Calculations on a neutral Cu monovacancy (V_Cu) (6-fold site) in monoclinic ScCu9Al2 (C2/m) (36-atom supercell) with DFT-r2SCAN yield a mean outward displacement of first-shell atoms from the defect site of -0.499 Å and a largest displacement magnitude among host-lattice atoms of 1.137 Å.

Calculations on a neutral Cr-on-Cu antisite (Cr_Cu) in tetragonal Zr2CrIr2CuAl2 (P-4m2) (32-atom supercell) with DFT-r2SCAN yield a mean outward displacement of first-shell atoms from the defect site of 0.048 Å and a largest displacement magnitude among host-lattice atoms of 0.056 Å.

With DFT-r2SCAN, we obtain for a neutral Si monovacancy (V_Si) in orthorhombic Cu2HgSiSe2Te2 (Fmm2) (32-atom supercell) a mean outward displacement of first-shell atoms from the defect site of -0.077 Å and a largest displacement magnitude among host-lattice atoms of 0.453 Å.

Calculations on a neutral Si vacancy in LaZnSi (I41md) (30-atom cell) with DFT-r2SCAN yield a mean outward displacement of first-shell atoms from the defect site of 0.089 Å and a largest displacement magnitude among host-lattice atoms of 0.124 Å.

Calculations on a neutral Pt monovacancy (V_Pt) in rhombohedral Pt2Te3 (R-3c) (30-atom supercell) with DFT-r2SCAN yield a mean outward displacement of first-shell atoms from the defect site of -0.039 Å and a largest displacement magnitude among host-lattice atoms of 0.220 Å.

Calculations on a neutral Te vacancy (site 5 of 5) in Zn6SeTe5 (Cm) (36-atom cell) with DFT-r2SCAN yield a mean outward displacement of first-shell atoms from the defect site of -0.106 Å and a largest displacement magnitude among host-lattice atoms of 0.889 Å.

Calculations on a neutral Zn-on-Mg antisite (Zn_Mg) in orthorhombic ordered Mg0.5Zn0.5S (Pna2_1) (32-atom supercell) with DFT-HSE06 yield a mean outward displacement of first-shell atoms from the defect site of -0.073 Å and a largest displacement magnitude among host-lattice atoms of 0.081 Å.

With DFT-r2SCAN, we obtain for a neutral Zn monovacancy (V_Zn) in tetragonal Hf2Fe2Zn (P4/mbm) (30-atom supercell) a mean outward displacement of first-shell atoms from the defect site of -0.103 Å and a largest displacement magnitude among host-lattice atoms of 0.123 Å.

With DFT-r2SCAN, we obtain for a neutral Ge-on-As antisite (Ge_As) (next to 3 Ge) in trigonal Na2BeGeAs2 (P3m1) (54-atom supercell) a mean outward displacement of first-shell atoms from the defect site of 0.067 Å and a largest displacement magnitude among host-lattice atoms of 0.088 Å.

With DFT-r2SCAN, we obtain for a neutral Ga-on-Co antisite in Co3Ga3Ge (R-3m) (28-atom cell) a mean outward displacement of first-shell atoms from the defect site of 0.112 Å and a largest displacement magnitude among host-lattice atoms of 0.179 Å.

With DFT-r2SCAN, we obtain for a neutral N monovacancy (V_N) (site 5 of 8) in rhombohedral ordered YSc0.75In0.25N2 (R3m) (48-atom supercell) a mean outward displacement of first-shell atoms from the defect site of 0.110 Å and a largest displacement magnitude among host-lattice atoms of 0.141 Å.

With DFT-r2SCAN, we obtain for a neutral Na-on-Tl antisite in NaTlS3 (Cm) (30-atom cell) a mean outward displacement of first-shell atoms from the defect site of -0.098 Å and a largest displacement magnitude among host-lattice atoms of 0.291 Å.